Simulation summary

[PBEsol on HSE06 geometries] wurtzite AlN (space group P63mc), Si on Al's site next to a vacancy of Al, charge 0, spin 1, about C1 symmetry, nucleus: N with 3 Al at 1.81 to 1.82 Å, 3.4 Å from the atom with the most spin: a_iso(¹⁴N) = 6.96 MHz, axial part b of the ¹⁴N hyperfine interaction (A∥ = a_iso + 2b) = 6.51 MHz, ¹⁴N NQCC = 1.72 MHz, atomic spin population (Voronoi partitioning) = 0.291 electrons
[r2SCAN on HSE06 geometries] GaN, W substituting for Ga (W_Ga), charge +2, spin 1/2, about Cs symmetry, nucleus: N with 1 W at 1.94 Å and 3 Ga at 2.03 Å, 1.94 Å from the atom with the most spin (remark: in a test radical the isotropic part was over 25% off the all-electron value): a_iso(¹⁴N) = 0.26 MHz, axial part b of the ¹⁴N hyperfine interaction (A∥ = a_iso + 2b) = 2.50 MHz
[PBEsol on HSE06 geometries] β-Si3N4, Rh substituting for Si (Rh_Si), charge -1, spin 1, about C1 symmetry, nucleus: N with 2 Si at 1.65 to 1.66 Å and 1 Rh at 2.05 Å, 2.05 Å from the atom with the most spin: a_iso(¹⁴N) = 12.2 MHz, axial part b of the ¹⁴N hyperfine interaction (A∥ = a_iso + 2b) = 3.36 MHz, ¹⁴N NQCC = -1.58 MHz, atomic spin population (Voronoi partitioning) = 0.183 electrons
[r2SCAN on HSE06 geometries] h-BN (space group P63/mmc), vacancy-Si pair (V_N–Si_B), at the measured lattice, charge -1, spin 1/2, about C2 symmetry, nucleus: N with 2 B at 1.42 to 1.43 Å and 1 Si at 1.86 Å, 1.86 Å from the atom with the most spin, mean of 2 alike (remark: in a test radical the isotropic part was over 25% off the all-electron value): a_iso(¹⁴N) = 9.57 MHz, axial part b of the ¹⁴N hyperfine interaction (A∥ = a_iso + 2b) = 1.14 MHz